First-principles data

When In8Bi3 in C2/m is calculated with r2SCAN+rVV10, the interband part of Im ε(ω) at a photon energy of 3 eV is 11 and the interband part of Im ε(ω) at a photon energy of 5 eV is 1.7.
When Sc3Bi2Sb in Immm is calculated with r2SCAN+rVV10, the elastic tensor component C44 is 26.6 GPa, the elastic tensor component C55 is 65.8 GPa and the elastic tensor component C66 is 26.7 GPa.
We ran DFT-r2SCAN on SrMnS2 in Cmcm, no. 63 and found that its m_e*[100] is 0.61 mₑ, its m_e*[010] is 1.2 mₑ and its c-axis electron effective mass is 1.4 mₑ.
When InMo4Se8 in F-43m, no. 216 is calculated with DFT-r2SCAN, the shortest Mo–Se distance is 2.47 angstrom and the shortest In–Se distance is 2.54 angstrom.
When Pd6AgAu2 in C2/m, no. 12 is calculated with DFT-r2SCAN, the Pd 4d partial density of states at the Fermi level per eV per Pd atom is 1.23, the Ag 4d partial density of states at the Fermi level per eV per Ag atom is 0.091 and the Au 5d partial density of states at the Fermi level per eV per Au atom is 0.30.
When Co5Ga6 in Immm, no. 71 is calculated with DFT-r2SCAN, the shear modulus G is 79.1 GPa, the modulus of elasticity is 202 GPa, the ν is 0.28, the density is 8.68 g/cc, the bulk modulus is 153 GPa and the universal elastic anisotropy index is 0.62.
When SrNiRhCu in R3m, no. 160 is calculated with DFT-r2SCAN, the interband part of Im ε(ω) at a photon energy of 0.5 eV is 47, the interband part of Im ε(ω) at a photon energy of 0.75 eV is 43, the interband part of Im ε(ω) at a photon energy of 1 eV is 24, the interband part of Im ε(ω) at a photon energy of 1.25 eV is 20, the interband part of Im ε(ω) at a photon energy of 1.5 eV is 23 and the interband part of Im ε(ω) at a photon energy of 2 eV is 19.
When RbNiNpS3 in P2_1/m, no. 11 is calculated with r2SCAN+rVV10, the magnitude of the spin contribution to the nickel magnetic moment in the presence of SOC is 0.99 Bohr magnetons and the magnitude of the spin contribution to the neptunium magnetic moment in the presence of SOC is 2.96 Bohr magnetons.
When LaMn2O5 in Pbam is calculated with r2SCAN+U, the elastic tensor component C11 is 191 GPa, the elastic tensor component C12 is 107 GPa, the elastic tensor component C13 is 110 GPa, the elastic tensor component C22 is 341 GPa, the elastic tensor component C23 is 110 GPa and the elastic tensor component C33 is 300 GPa.
We ran DFT-r2SCAN on La3Cu3Al in Cmcm, no. 63 and found that its zz component of the Al electric-field-gradient tensor in its principal axis system is 0.52 ×10²¹ V/m², its (V_xx − V_yy)/V_zz at the Al site is 0.40, its Al quadrupolar coupling magnitude is 1.85 MHz and its highest ν_NQR(Al) is 0.540 MHz.
When MnAuZn4 in P6/mmm, no. 191 is calculated with DFT-r2SCAN, the 400–700 nm absorption cross section per volume of a sphere in water in the small-particle limit is 13 μm²/μm³ and the 700–1350 nm absorption cross section per volume of a sphere in water in the small-particle limit is 4.3 μm²/μm³.
When C14H8Mn2N12W in P-1 is calculated with r2SCAN+rVV10, the magnetization M is 0.00 μB per atom.
When YZr5Zn6 in Immm, no. 71 is calculated with DFT-r2SCAN, the n(Y 4d) per atom summed over filled states is 2.7, the centroid of the occupied Y 4d PDOS (E_F = 0) is -1.80 eV, the n(Zr 4d) per atom summed over filled states is 3.5, the centroid of the occupied Zr 4d PDOS (E_F = 0) is -1.54 eV, the n(Zn 3d) per atom summed over filled states is 9.9 and the centroid of the occupied Zn 3d PDOS (E_F = 0) is -7.15 eV.
When Y4Zr2In3N3 in C2/c, no. 15 is calculated with DFT-r2SCAN, the plasma frequency ω_p is 3.33 eV, the √⟨v_F²⟩ is 4.28 ×10⁵ m/s, the ρ_0 × λ is 21.8 ×10⁻¹⁶ Ω m², the ħω_p,min is 1.13 eV, the maximum plasma frequency is 4.01 eV and the best-axis ρλ is 15.4 ×10⁻¹⁶ Ω m².
When C16H16Cl4N2O6U in P-1, no. 2 is calculated with r2SCAN+rVV10, the elastic tensor component C44 is 3.9 GPa, the elastic tensor component C55 is 25.3 GPa, the elastic tensor component C66 is 4.1 GPa, the elastic tensor component C14 is -1.5 GPa, the elastic tensor component C15 is 22.8 GPa and the elastic tensor component C16 is -3.1 GPa.
We ran DFT-r2SCAN on Pt8Al2Si in C2/m, no. 12 and found that its g(E_F) is 0.37 per eV per atom.
When K2CoCl2F2 in C2/m, no. 12 is calculated with r2SCAN+U shifted to the HSE06 gap, the direct absorption onset at α = 1 μm⁻¹ is 5.89 eV, the calculated blueshift of the absorption onset from the bandgap is 1.11 eV, the direct absorption onset at α = 10 μm⁻¹ is 6.64 eV, the direct optical absorption coefficient α at λ = 589 nm is 0.00 per μm and the photovoltaic efficiency limit of a 0.5 μm film from direct optical transitions is 0.0 %.
When Cs8Ga5H15 in Fd-3, no. 203 is calculated with DFT-r2SCAN, the average Cs Bader charge is 0.79 e, the average Ga Bader charge is 0.43 e and the average H Bader charge is -0.56 e.
When ZrV3O9 in Cc, no. 9 is calculated with r2SCAN+U, the mean Bader basin volume V_Bader of Zr is 10.2 Å^3, the mean Bader basin volume V_Bader of V is 8.1 Å^3 and the mean Bader basin volume V_Bader of O is 18.7 Å^3.
When HfZr2Au4Sn4 in I-42m is calculated with DFT-r2SCAN, the n(Hf 5d) per atom summed over filled states is 3.0, the DOS-weighted average of E − E_VBM over occupied Hf 5d states is -2.64 eV, the n(Zr 4d) per atom summed over filled states is 3.1, the DOS-weighted average of E − E_VBM over occupied Zr 4d states is -2.44 eV, the n(Au 5d) per atom summed over filled states is 9.4 and the DOS-weighted average of E − E_VBM over occupied Au 5d states is -5.60 eV.
When Ti5TaC6 in C2/m, no. 12 is calculated with DFT-r2SCAN, the interband part of Im ε(ω) at a photon energy of 3 eV is 21 and the interband part of Im ε(ω) at a photon energy of 5 eV is 11.
We ran DFT-r2SCAN on Hf3ZrRh2 in P4mm, no. 99 and found that its average Rh Bader charge is -1.63 e.
We ran r2SCAN+U shifted to the HSE06 gap on LiCrV(PO4)2F2 in P1, no. 1 and found that its zero-frequency electronic refractive index is 1.86, its electronic part of the relative permittivity (ε_el) is 3.45, its refractive index n (λ = 589 nm) is 1.95, its long-wavelength birefringence is 0.297, its refractive-index anisotropy at 589 nm is 0.422 and its direct absorption onset at α = 1 μm⁻¹ is 2.63 eV.
We ran r2SCAN+rVV10 on Cs2AgGaCl6 in Fm-3m and found that its conduction-band effective mass is 0.30 mₑ.